| compound | symmetry | system | method | remark | result |
|---|---|---|---|---|---|
| low-density amorphous structure of InGaZnO4 at 4.75 grams per cubic centimetre | - | O atom (bonded to 1 Ga and 2 Zn at 1.80 to 1.97 Å), quenched structure 1, no defects | HSE06 on r2SCAN geometries | such values missed their lab check; a learned potential made the glass | ¹⁷O quadrupole coupling C_Q (eQV_zz/h) -5.45 MHz |
| Ru(0001) surface with a 1/4 ML p(2×2) oxygen adlayer in hcp hollow sites | - | O atom (in O2; bonded to O, and to Ru of the surface) of reacted O3 (split into O (on Ru) and O2 (on Ru)), adsorbate coverage of 0.99 per nm² | RPBE ΔSCF on r2SCAN+rVV10 geometries | other products may be lower | O 1s XPS peak position on a Fermi-referenced binding-energy scale calibrated with one measured line 530.47 eV |
| α-quartz SiO2 | P3221 | vacancy of Si next to interstitial H, charge +1, spin 1, about C1 symmetry, nucleus: Si with 4 O at 1.61 to 1.70 Å, 3.7 Å from the atom with the most spin | DD-PBE0 on HSE06 geometries | the isotropic part lacks core polarization | isotropic ²⁹Si hyperfine parameter A_iso -0.13 MHz; b(²⁹Si) (A∥ = a + 2b) -0.27 MHz |
| initially bare NiSi(010), in the setting Pnma, whose b is the shortest axis, after adsorbing 7.1 Cl per nm² | - | reaction HCl(g) → Cl(surface) + 1/2 H2(g), 1.13 nm² cell | r2SCAN+rVV10 | not checked against measurements; a rebuilt layer, which a real surface needn't reach; the starting surface has a lower form | average reaction energy from zero to this coverage -1.27 eV |
| Mo(110) surface with a 1/2 ML (2×1) oxygen overlayer in threefold sites | - | surface Mo atom (bonded to O, H and 10 Mo; 1.2 Å below the adsorbate-free surface's top heavy atom) beside the adsorbed product of the step MeOH → OMe* + H* (MeOH dissociates at a bond to H), adsorbate coverage of 0.89 per nm² | r2SCAN+rVV10 | the product may have lower forms | r(Mo-O) 2.03 Å; r(Mo-H) 2.05 Å; shortest Mo–Mo bond length 2.61 Å; length of the longest molybdenum–molybdenum bond 3.18 Å |
| elemental silicon | Fd-3m | Ni_Si at the extrinsic Frank partial, Burgers vector 1/3⟨111⟩, line along ⟨110⟩, fault plane (111), core structure: 5/7 ring, with every atom fourfold, one defect per 15.4 Å of line | HSE06 on r2SCAN geometries | the same calculation in r2SCAN missed its lab check | dislocation binding energy with the Fermi level at the middle of the band gap, positive if attractive, defect charge -1 in the bulk and 0 at the dislocation core 1.92 eV; binding energy to the dislocation in charge state 0 (positive = attractive) 1.92 eV; binding energy to the dislocation in charge state -1 (positive = attractive) 1.84 eV |
| a-SiOC (9 at.% C, H-free, Si42C10O64 supercell) | - | one Xe atom, at one supercell's bottleneck, ringed by 6 Si, 1 C and 5 O atoms and centred 1.78 Å from the nearest atom of the empty host, with a closest Xe–O contact of 2.57 Å | transition-state theory on r2SCAN+rVV10 | not checked against measurements; the glass is a bond-switching model; may hold only below about 10^3 Pa; uncertain by an order of magnitude or more; a real film may be far more permeable | log10(P in mol/m/s/Pa) for the given cell, dilute-gas regime, 25 °C -113.1 |
| near-interface oxygen vacancy in a-Al2O3/a-SiO2 | - | z = 0.5 Å into a-Al2O3 (z = 0 at interface 2), bonding neighbors: 3 Al | hybrid DFT (HSE06) | one site in one model; a metastable level; includes a wider rearrangement of the stack; not converged with the cell's size; this method missed its lab check | trap energy E_T − E_V for the +1/0 transition, with respect to the a-Al2O3 valence band 2.91 eV; E_c − E(+1/0), amorphous Al2O3 2.52 eV; trap energy E_T − E_V for the +1/0 transition, with respect to the a-SiO2 valence band 3.40 eV; E_c − E(+1/0), amorphous SiO2 4.08 eV |
| SF6 adsorbate on the (110) face of chlorinated rutile TiO2, 2.6 terminal Cl/nm² and 2.6 bridging Cl/nm² | - | molecular adsorption, coverage 0.87 nm⁻² | r2SCAN+rVV10 | not checked against measurements; depends on the slab's thickness | E_ads (negative for stable adsorption) -0.50 eV |
| atomic F adsorbed on aminated monoclinic HfO2(001), with 3.8 bridging NH2 and 3.8 bridging OH per nm² | - | 0.95 adsorbates per nm² | RPBE-D3//r2SCAN+rVV10 | not checked against measurements; the surface is metastable, as it has a lower form; a bond of the surface opens | E_ads (negative for stable adsorption) -2.95 eV; adsorption energy referenced to half a gas-phase F2 molecule -1.97 eV |
| single Ta atom on free-standing ML 1T-TiS2 with a top-bottom S vacancy pair at the shortest possible separation | - | - | r2SCAN+rVV10 | not checked against measurements; the empty opening is metastable; a trap on the path costs more to leave; assumes that the spin changes freely | out-of-plane migration barrier through the layer from the landing site 1.10 eV |
| HBr adsorbed on hydroxylated α-Al2O3(0001), with 15.3 bridging OH per nm² | - | coverage 0.73 per nm², intact | rev-vdW-DF2//r2SCAN+rVV10 | not checked against measurements; at best metastable, as a reacted form is lower in r2SCAN+rVV10 | E_ads (negative for stable adsorption) -0.33 eV |
| neutral Ge–Si bond hydrolysis in Ge(SiH3)(OH)2–SiH3 (SiGe cluster model) in water | - | associative pathway in pure water, 3 extra explicit H2O | LC-ωPBE-D3(BJ)/SMD//B3LYP-D4 | this method missed its lab check; the change with temperature is unreliable; ωB97M-V's barriers for Ge and SiGe are far above those from measured etch rates | log10 of the reaction rate per bond in 1/s from the Eyring equation for pure water at 80 °C -13.8; log10 of the reaction rate per bond in 1/s from the Eyring equation for pure water at 160 °C -10.5 |
| pristine Cu(111) | - | ordered monolayer of the thiol C11H24S (R-SH → RS* + ½ H2, R = undecyl), packing density 3.64 molecules/nm², 1 per supercell | optB88-vdW on rev-vdW-DF2 geometries | not checked against measurements; noisy by about 0.05 eV | surface work function prior to functionalisation 5.08 eV |
| gaseous PtOF2 | - | name: difluorooxoplatinum | ωB97X-D3(BJ) | - | zero-point vibrational energy 0.168 eV |
| LiGe | I41/amd | after r2SCAN structural relaxation | LAK + Boltzmann transport with a constant mean free path | not checked against measurements | orbital MR (B ⊥ I, Bλ = 100 T nm, three-axis average) 3.4 %; orbital MR (B ⊥ I, Bλ = 1000 T nm, three-axis average) 81 %; orbital magnetoresistance with field parallel to current (average of three axes, B times mean free path = 100 T nm) 1.8 %; orbital magnetoresistance with field parallel to current (average of three axes, B times mean free path = 1000 T nm) 32 % |
| Si(001)/SiO2/HfO2 stack | - | O atom (bonded to 2 Si at 1.62 to 1.64 Å with an angle of 177°; 2.6 Å from the defect's centre; 0.2 Å into the Si from the Si/SiO2 interface at the channel's lower face) at an O vacancy (charge 0; 0.9 Å into the amorphous SiO2 from the Si/SiO2 interface at the channel's lower face) in a stack | r2SCAN ΔSCF on HSE06 geometries | atoms' shifts narrowly missed their lab check; one small model of the interface | change in the same atom's O 1s binding energy on introducing the defect -0.17 eV |
| amorphous Si3N4 with 4.3 F and 4.3 NH per nm² | - | etch step (*N)2SiF2 + HF(g) + H2O(g) → (*N)SiF3 + *NH + H2O(g) (HF breaking the Si-N back bond, with H2O as the proton's relay; once the site has reacted with 1 HF), at the Si that starts bonded to F at 1.58, F at 1.58, N at 1.72 and N at 1.74 Å, whose 1.72 Å bond breaks, 1.16 nm² cell | HSE06-D3(BJ)//r2SCAN+rVV10 | not checked against measurements; a better way to the gas may need less; its edge-sharing tetrahedra may be unusually reactive; one patch of a glass that a learned potential made; one site of one small amorphous model; the surface is metastable, as it has a lower form | desorption energy E_des of the volatile product 0.45 eV |
| B substituting for Si at the Σ5 (210)[001] symmetric tilt grain boundary in fluorite NiSi2 | - | one solute atom per 1.30 nm² | DFT-PBEsol | not checked against measurements; the fracture surfaces are metastable; the cut leaves faces that lie above the crystal's plain ones | solute-induced change in the work of separation per solute atom in the Rice-Wang model, lowest-energy site on either fracture surface (negative = embrittling) 0.14 eV |
| atomic Cl adsorbed on Si-terminated CoSi2(111) precovered with 16.1 Si per nm² | - | surface cell area 1.12 nm² | RPBE//rev-vdW-DF2 | the same calculation in rev-vdW-DF2 missed its lab check on clean surfaces | adsorption energy (negative values indicate binding) -3.16 eV; ΔΔE_ads vs. clean surface (positive = weaker binding) -0.41 eV |
| gas-phase dissociative ionization e⁻ + SiHMe(OEt)2 → SiH(OEt)2 + CH3⁺ + 2 e⁻ | - | - | CCSD(T)//ωB97X-D3(BJ) | not checked against measurements | 0 K thermochemical threshold energy 13.87 eV |
| gas-phase reaction HfCp2Cl2 + cyclo[OSiH2OSiH2] → Hf(OSiH2OSiH2Cl)Cp2Cl | - | second reactant: a molecular model of a siloxane ring of two Si; surface modeled: silica | transition-state theory with Eckart tunneling on ωB97M-V//ωB97X-D3(BJ) | not checked against measurements; overstated, as the saddle lies below the reactants | log10 of the ratio of reaction rate to collision rate at 100 °C in the high-pressure limit -3.3; log10 of the ratio of reaction rate to collision rate at 200 °C in the high-pressure limit -3.9; log10 of the ratio of reaction rate to collision rate at 300 °C in the high-pressure limit -4.3; log10 of the ratio of reaction rate to collision rate at 400 °C in the high-pressure limit -4.5 |
| zinc-blende AlP | F-43m | Fe on Al's site, with the pure elements as reservoirs | rev-vdW-DF2 with HSE06 band edges | not checked against measurements | formation energy (E_F = E_g/2) 2.39 eV; lowest-formation-energy charge state at midgap 0.00 e |
| Pca2₁ ZrO2 with 3.12% Ba on cation sites, compensated by vacancies on 1.56% of O sites | - | (111) film, -1% biaxial strain, one Zr31BaO63 SQS, lowest-barrier unconstrained switching path found, 32 f.u. | r2SCAN+rVV10 | not checked against measurements | energy barrier for polarization reversal 33.7 meV per formula unit |